Computed values

* BN (space group F-43m), -2% biaxial strain in the (001) plane: SevenNet-l3i5 (machine-learned potential) strain energy per atom 11.00 meV per atom, average in-plane stress (σ_xx + σ_yy)/2 (tensile > 0) -15.22 GPa